First-principles data

Crystal  Symmetry  System  experiment  Theory  Remark  Result
AlB2P3  P63mc  -  -  PBEsol  -  589 nm reflectivity 32.02 %; optical constant n at 589 nm 3.587; imaginary part of the refractive index at 589 nm 0.257; optical constant n at 193 nm 1.798; imaginary part of the refractive index at 193 nm 3.150
B2 TiRu  Pm-3m  -  -  PBEsol  -  589 nm reflectivity 61.45 %; imaginary part of the refractive index at 589 nm 3.781; optical constant n at 193 nm 0.846
RuCu3Ga5  I-4m2  at 5 GPa  -  r²SCAN  -  589 nm reflectivity 62.99 %; optical constant n at 589 nm 3.363; imaginary part of the refractive index at 589 nm 4.160; optical constant n at 193 nm 1.091; imaginary part of the refractive index at 193 nm 2.174
Ge3Si3C4  Imm2  -  -  r²SCAN  -  589 nm reflectivity 18.58 %; optical constant n at 589 nm 2.452; imaginary part of the refractive index at 589 nm 0.360; optical constant n at 193 nm 2.891; imaginary part of the refractive index at 193 nm 2.648
SnMoSe4  Cm  -  -  r2SCAN+rVV10  -  589 nm reflectivity 41.89 %; optical constant n at 589 nm 2.847; imaginary part of the refractive index at 589 nm 2.191; optical constant n at 193 nm 1.308; imaginary part of the refractive index at 193 nm 2.449
Zr2MoSi2  P4/mbm  [110], [001] shear strain component = +5.4%  -  PBEsol  -  589 nm reflectivity 55.22 %; optical constant n at 589 nm 3.758; imaginary part of the refractive index at 589 nm 3.306; optical constant n at 193 nm 2.297; imaginary part of the refractive index at 193 nm 2.513
vanadium arsenide  I41md  -  -  r2SCAN+rVV10  -  589 nm reflectivity 48.19 %; optical constant n at 589 nm 3.561; imaginary part of the refractive index at 589 nm 2.586; optical constant n at 193 nm 1.718; imaginary part of the refractive index at 193 nm 2.961
δ-chromium  -  -  Cr (Im-3m): refractive index 3.1 (at 630 nm)  r²SCAN  -  589 nm reflectivity 67.25 %; optical constant n at 589 nm 3.860; imaginary part of the refractive index at 589 nm 4.850; optical constant n at 193 nm 0.836; imaginary part of the refractive index at 193 nm 2.575
VTi2Si3C6  P3m1  uniaxially strained by +2% along [11-20], zero transverse strain  -  r²SCAN  -  589 nm reflectivity 36.21 %; optical constant n at 589 nm 3.867; imaginary part of the refractive index at 589 nm 0.748; optical constant n at 193 nm 1.759; imaginary part of the refractive index at 193 nm 1.771
phosphorus  Pm-3m  -  P (I-43m): refractive index 2.1442 (at 589 nm, isotropic form)  r²SCAN  doubtful: the k-mesh, or the interpolation on it, may be too coarse  589 nm reflectivity 85.39 %; optical constant n at 589 nm 1.075; imaginary part of the refractive index at 589 nm 5.013; optical constant n at 193 nm 1.921; imaginary part of the refractive index at 193 nm 2.481
PrRhNiPbSb  P4/nmm  -  -  PBEsol  -  589 nm reflectivity 51.24 %; optical constant n at 589 nm 2.714; imaginary part of the refractive index at 589 nm 2.910; optical constant n at 193 nm 1.522; imaginary part of the refractive index at 193 nm 2.118
MgSiO3 post-perovskite  Cmcm  -1% biaxial strain in the (001) plane  unstrained MgSiO3 (clinoenstatite, P21/c): refractive index 1.654 (at 589 nm)  HSE06+BSE  -  589 nm reflectivity 8.645 %; optical constant n at 589 nm 1.833
Pb3ZnSe4  P-43m  -  -  PBEsol  -  589 nm reflectivity 33.61 %; optical constant n at 589 nm 3.238; imaginary part of the refractive index at 589 nm 1.244; optical constant n at 193 nm 1.128; imaginary part of the refractive index at 193 nm 1.858
MgTiCdGa  Pmmm  under biaxial strain of -0.5% in the (010) plane  -  PBEsol  -  589 nm reflectivity 48.15 %; optical constant n at 589 nm 3.191; imaginary part of the refractive index at 589 nm 2.655; optical constant n at 193 nm 0.600; imaginary part of the refractive index at 193 nm 2.445
Bi5SnS5  C2/m  -  -  r²SCAN  -  589 nm reflectivity 55.80 %; optical constant n at 589 nm 3.239; imaginary part of the refractive index at 589 nm 3.368; optical constant n at 193 nm 0.929; imaginary part of the refractive index at 193 nm 1.297
CdHg3MgSe5  Imm2  -  -  PBEsol  -  589 nm reflectivity 32.40 %; optical constant n at 589 nm 3.316; imaginary part of the refractive index at 589 nm 0.997; optical constant n at 193 nm 2.190; imaginary part of the refractive index at 193 nm 1.637
manganese(II) oxide  P63mc  -  MnO (manganosite, Fm-3m): refractive index 2.19 (green light)  r²SCAN  -  589 nm reflectivity 9.738 %; optical constant n at 589 nm 1.823; imaginary part of the refractive index at 589 nm 0.330; optical constant n at 193 nm 2.490; imaginary part of the refractive index at 193 nm 0.795
NaGaPH  P63mc  -  -  HSE06+BSE  -  589 nm reflectivity 24.76 %; optical constant n at 589 nm 2.981
Ir2Al3  I4/mmm  lattice fixed to that of Co2Al3  -  PBEsol  -  589 nm reflectivity 39.03 %; optical constant n at 589 nm 3.660; imaginary part of the refractive index at 589 nm 1.516; optical constant n at 193 nm 2.562; imaginary part of the refractive index at 193 nm 2.027
carbon diselenide  P-3m1  -  -  LDA  -  589 nm reflectivity 58.02 %; optical constant n at 589 nm 2.697; imaginary part of the refractive index at 589 nm 3.469; optical constant n at 193 nm 0.501; imaginary part of the refractive index at 193 nm 2.333
Pb2CdSnSe4  Cmmm  -  -  rMS-RPBEl  -  589 nm reflectivity 50.83 %; optical constant n at 589 nm 4.977; imaginary part of the refractive index at 589 nm 2.182; optical constant n at 193 nm 1.057; imaginary part of the refractive index at 193 nm 1.464
Cd5MgSTe5  Pmm2  -  -  M05  -  589 nm reflectivity 18.28 %; optical constant n at 589 nm 2.494; imaginary part of the refractive index at 589 nm 0.000; optical constant n at 193 nm 2.590; imaginary part of the refractive index at 193 nm 2.164
Hf4InC2Sb  P-6m2  -  -  rMS-RPBEl  -  589 nm reflectivity 49.31 %; optical constant n at 589 nm 2.855; imaginary part of the refractive index at 589 nm 2.769; optical constant n at 193 nm 1.740; imaginary part of the refractive index at 193 nm 2.327
RuCuAl3  I4mm  [110], [001] shear strain component = +2.25%  -  r²SCAN  -  589 nm reflectivity 47.26 %; optical constant n at 589 nm 3.127; imaginary part of the refractive index at 589 nm 2.585; optical constant n at 193 nm 1.592; imaginary part of the refractive index at 193 nm 2.554
Pb2Cd3SnTe6  P3m1  -  -  r²SCAN  -  589 nm reflectivity 55.76 %; optical constant n at 589 nm 5.181; optical constant n at 193 nm 1.435; imaginary part of the refractive index at 193 nm 1.619
tantalum disulfide  R-3m  -  -  LDA  -  589 nm reflectivity 31.25 %; optical constant n at 589 nm 1.574; imaginary part of the refractive index at 589 nm 1.591; optical constant n at 193 nm 2.489; imaginary part of the refractive index at 193 nm 2.205
HfZr2PtAu2Al3  Amm2  -4.5% biaxial strain in the (001) plane, other dimensions held  -  PBEsol  -  589 nm reflectivity 51.73 %; optical constant n at 589 nm 3.344; imaginary part of the refractive index at 589 nm 2.973; optical constant n at 193 nm 1.823; imaginary part of the refractive index at 193 nm 2.072
CrMn3Ni2  Amm2  under biaxial strain of +0.8% in the (001) plane  -  PBEsol  -  589 nm reflectivity 72.38 %; optical constant n at 589 nm 3.787; imaginary part of the refractive index at 589 nm 5.649; optical constant n at 193 nm 0.901; imaginary part of the refractive index at 193 nm 2.180
Zr2Co2Li  Immm  uniaxial strain ∥ [010]: -3%  -  r²SCAN  -  589 nm reflectivity 55.81 %; optical constant n at 589 nm 3.394; imaginary part of the refractive index at 589 nm 3.378; optical constant n at 193 nm 0.840; imaginary part of the refractive index at 193 nm 2.287
TiSe5  Cmcm  +2.4% biaxial strain in the (010) plane  -  mBEEF  -  589 nm reflectivity 44.66 %; optical constant n at 589 nm 2.486; optical constant n at 193 nm 1.035; imaginary part of the refractive index at 193 nm 1.384
ditantalum boride  I4/mcm  under biaxial strain of +3% in the (001) plane  -  PBEsol  -  589 nm reflectivity 49.01 %; optical constant n at 589 nm 3.719; imaginary part of the refractive index at 589 nm 2.627; optical constant n at 193 nm 2.432; imaginary part of the refractive index at 193 nm 2.106
LaTi2FeO6  R3  -  -  PBEsol  -  589 nm reflectivity 13.96 %; optical constant n at 589 nm 2.134; imaginary part of the refractive index at 589 nm 0.314; optical constant n at 193 nm 2.240; imaginary part of the refractive index at 193 nm 1.263